{"formula": "hydroxylated α-Al2O3(0001), with 15.3 bridging OH per nm²", "case": "reaction O-AlMe(OiPr)* + N2O → O-Al(OMe)(OiPr)* + N2 (oxidant's insertion; following O-H* + AlMe2(OiPr) → O-AlMe(OiPr)* + CH4; the grafted Al is bonded to one O and one OH of the surface), 1.37 nm² cell", "xc": "r2SCAN+rVV10", "Al-O distance at the transition state (a bond that the reaction forms) [Å]": 1.89, "C-O distance at the transition state (a bond that the reaction forms) [Å]": 2.25, "Al-C distance at the transition state (a bond that the reaction breaks) [Å]": 2.17, "O-N distance at the transition state (a bond that the reaction breaks) [Å]": 1.46, "lower bound on the transition state's imaginary frequency [cm-1]": 688}